With r²SCAN+rVV10, we obtain for P4/mmm MnPt(110) on P31c Si3N4(10-10) a shortest distance across of 1.90 Å and an interface dipole of -1.79 eV.
With r²SCAN+rVV10 with HSE06 band edges, we obtain for cubic ZnSe(110) on top of orthorhombic Sb₂Se₃(100) a valence offset (film less substrate) of 0.13 eV and a conduction offset (film less substrate) of 1.13 eV.
Calculations on an Au₃Cu/6H-SiC(000-1) stack with r2SCAN meta-GGA yield an interface energy of 1.26 J/m².
Calculations on hexagonal Ti₂AlN(0001)/rhombohedral KTbS₂(0001) with r²SCAN+rVV10 with HSE06 band edges (remark: this method failed a lab check: a barrier's change between two metals on one substrate; 4f levels left out) yield an electron barrier of 2.88 eV and a hole barrier of 0.26 eV.
With r²SCAN with hybrid band edges, we obtain for a Ho₀.₆Sc₀.₄O₁.₅ gate dielectric on 4H-SiC (remark: a learned potential made the glass; this method failed a lab check: barrier for electrons; 4f levels left out) an electron barrier of 0.206 eV.
Calculations on Fm-3m ScSe(100) on F-43m AlP(100) with r²SCAN+rVV10 with HSE06 band edges (remark: this method failed a lab check: a barrier's change between two metals on one substrate) yield an electron barrier of 0.44 eV and a hole barrier of 1.83 eV.
Calculations on the Pb(111)/baddeleyite-type ZrO₂(111) interface with r²SCAN+rVV10 with HSE06 band edges yield an electron barrier of 1.16 eV.
Calculations on a tetragonal NbIr(110)/monoclinic HfSe₃(001) junction with r²SCAN+rVV10 (remark: this method failed a lab check: work of separation) yield a work of separation of 2.45 J/m².
With HSE06 with spin–orbit coupling, we obtain for the interface of GaP₁₋ₓSbₓ (x = 0.3125) with AlₓGa₁₋ₓAs (x = 0.3125), pseudomorphic on Al₀.₃₁₂₅Ga₀.₆₈₇₅As(001) an electron barrier from the first layer into the second of -0.073 eV, a hole barrier from the first layer into the second of 0.343 eV, a theoretical first layer's gap of 1.443 eV and a theoretical second layer's gap of 1.713 eV.
With r²SCAN+rVV10 with HSE06 band edges, we obtain for P4/nmm BaHCl(001) on F-43m AlSb(100) a valence offset (film less substrate) of -2.46 eV and a conduction offset (film less substrate) of 0.41 eV.
With HSE06 with spin–orbit coupling, we obtain for the interface of GaAs₁₋ₓPₓ (x = 0.1875) with MgS₁₋ₓSeₓ (x = 0.1875), pseudomorphic on Ge(110) a hole barrier from the first layer into the second of 2.276 eV, a theoretical first layer's gap of 1.440 eV and a theoretical second layer's gap of 4.116 eV.
Calculations on a hexagonal YSi₂(11-20)/hexagonal MoTe₂(0001) junction with r²SCAN+rVV10 yield a shortest distance across of 3.25 Å and an interface dipole of -0.32 eV.
Calculations on tetragonal AlInP₂(112) [zincblende (110)] on top of rhombohedral SrCN₂(01-12) with r²SCAN+rVV10 with HSE06 band edges yield a valence offset (film less substrate) of 2.13 eV and a conduction offset (film less substrate) of -0.09 eV.
Calculations on Zr5Ge3 on α-Ga2O3(0001) with r2SCAN meta-GGA yield an interface energy of -4.00 J/m².
Calculations on a bilayer with HfNI on top of HfNCl with r²SCAN+rVV10 yield a binding energy of 14.24 meV/Å², a spacing of 3.594 Å and an interface dipole of 0.039 eV.
With r²SCAN+rVV10 with HSE06 band edges, we obtain for the TiN(001)/YTaO₄(−111) interface an electron barrier of 1.00 eV.
With r²SCAN+rVV10, we obtain for the CuAu(101)/ReB₂(10−10) interface a work of separation of 3.23 J/m², a work of adhesion (at most twice the metal's surface energy) of 2.81 J/m², a contact angle of 0 degrees and a spacing of 2.04 Å.
Calculations on cubic RuS₂(100) on top of tetragonal BiOBr(001) with r²SCAN+rVV10 with HSE06 band edges yield a valence offset (film less substrate) of 1.96 eV.
Calculations on an AlO₀.₆N₀.₆ gate dielectric on Ge with dielectric-dependent PBE0 (remark: a learned potential made the glass; this method failed its lab check) yield a theoretical insulator gap of 4.699 eV.
Calculations on the Ag(001)/Ca-terminated CaSnO₃(010) interface with r²SCAN+rVV10 yield a spacing of 2.51 Å.
Calculations on Fm-3m Pd(111) on Pm-3n Nb3Pt(111) with r²SCAN+rVV10 yield a work of separation of 4.73 J/m², a shortest distance across of 2.51 Å and a contact potential of 1.42 eV.
With r²SCAN+rVV10 with HSE06 band edges, we obtain for trigonal CaMg₂N₂(0001) on top of hexagonal BN(0001) a valence offset (film less substrate) of 3.85 eV and a conduction offset (film less substrate) of 1.64 eV.
Calculations on the interface of GaAs with In₀.₀₆₂₅Al₀.₉₃₇₅As₀.₇₅P₀.₂₅, pseudomorphic on GaAs(001) with HSE06 with spin–orbit coupling yield an electron barrier from the first layer into the second of 0.036 eV, a hole barrier from the first layer into the second of 0.625 eV, a theoretical first layer's gap of 1.304 eV and a theoretical second layer's gap of 1.965 eV.
Calculations on an YSn₃/InGaAs₂(001) stack with r2SCAN meta-GGA yield an interface energy of -0.23 J/m².